formula  system  method  remark  lower end of the band's harmonic frequency range [1/cm]  harmonic wavenumber of the highest mode in the band [1/cm]
hydroxylated α-cristobalite SiO2(101) (single silanols, 4.9 OH/nm²)  band of the antisymmetric C-H stretch of CH3 bonded to N (the lower in wavenumber of 2 such; 6 modes per cell) at the reacting site after the step O-H* + HfCp(NMe2)3 → O-Hf(NMe2)3* + CpH, cell area 1.6 nm²  r2SCAN+rVV10  such values missed their lab check in r2SCAN+rVV10; the product may have lower forms  2965  3005